Computed values

bond scission of adsorbed RuO(OH) that gives RuO2* and H* on ruthenium (10-11); RPBE//rev-vdW-DF2; activation energy from the adsorbed reactant: 1.01 eV
reaction Mo(N(CH3)2)* → Mo(CH3NCH2)* + H* on Mo(111); RPBE//rev-vdW-DF2 (remark: the barrier may be too low, as DFT didn't follow the whole path); activation energy from the adsorbed reactant: 0.62 eV